{"compound": "MgSn3O4", "space_group": "C2/m", "method": "MACE-MPA-0+D3(BJ) (machine-learned potential)", "shear modulus (Hill average) [GPa]": 14.78, "Young's modulus (Hill average) [GPa]": 39.52, "Poisson's ratio (Hill average)": 0.337}
{"compound": "Cu4Al4S4Te3Se", "space_group": "Pm", "method": "PET-MAD-S 1.6 (machine-learned potential)", "shear modulus (Hill average) [GPa]": 27.80, "Young's modulus (Hill average) [GPa]": 72.51, "highest zone-centre vibration of the computed cell [cm⁻¹]": 436.6, "energy of mixing from CuAlSTe and CuAlSSe in the Ama2 structure [meV/atom]": -0.072, "Poisson's ratio (Hill average)": 0.304, "longitudinal speed of sound in a polycrystal [km/s]": 4.681}